wurtzite Al0.75Sc0.25N doped with Hf (12.5% of cation sites), charge-compensated by cation vacancies (4.17% of cation sites), 0 GPa, Al28Sc12Hf6N48 quasirandom supercell, single configuration by DFT-PBEsol → piezoelectrically stiffened longitudinal sound velocity along the c axis 7.21 km s⁻¹
Mg and Si co-doped wurtzite AlN (16.7% and 16.7% of cation sites, respectively), (0001) film, biaxial strain ε = -3%, one quasi-random cation arrangement in an Al32Mg8Si8N48 cell by r²SCAN+rVV10 (remark: not checked against measurements) → piezoelectrically stiffened longitudinal sound velocity along the c axis 11.42 km s⁻¹
boron-doped wurtzite AlN (4.17% of cation sites), (0001) film, biaxial strain ε = -3%, one quasi-random cation arrangement in an Al46B2N48 cell by r²SCAN+rVV10 (remark: not checked against measurements) → piezoelectrically stiffened longitudinal sound velocity along the c axis 11.93 km s⁻¹
Na-doped wurtzite ZnO with 4.17% cation substitution and compensating O vacancies on 2.08% of O sites, 0 GPa, Zn46Na2O47 quasirandom supercell, single configuration by hybrid DFT (HSE06) (remark: not checked against measurements) → piezoelectrically stiffened longitudinal sound velocity along the c axis 6.22 km s⁻¹